| crystal | space group | system | method | computed largest E_g near the Fermi energy [eV] | computed electronic gap between occupied and empty levels [eV] |
|---|---|---|---|---|---|
| ordered GaSe0.5S0.5 | P3m1 | - | PBE+D3 | 1.163 | 1.163 |
| GaAlB4N6 | Cm | - | DFT-HSE06 | 5.677 | 5.677 |
| Zn4SSeTe2 | P3m1 | neutral antisite S on the Te sublattice (site 2 of 2), 32-atom cell | HSE06@PBE | 1.123 | 1.123 |
| Ge3Si3N8 | R3 | - | AM05 | 3.054 | 3.054 |